DFT results

| Formula | Symmetry | Functional | Result |
|---|---|---|---|
| thallium cobalt trichloride | #194 | r2SCAN+U | NN Co–Cl separation 2.45 Å; NN Tl–Cl separation 3.47 Å |
| Mo3CrRh4 | I4/mmm | DFT-r2SCAN | plasma frequency 4.80 eV; root-mean-square Fermi velocity 4.84 ×10⁵ m/s; ρ·λ 11.7 ×10⁻¹⁶ Ω m²; lowest free-carrier plasma energy 4.36 eV; largest principal plasma frequency 5.01 eV; ρλ product along the best axis 11.0 ×10⁻¹⁶ Ω m² |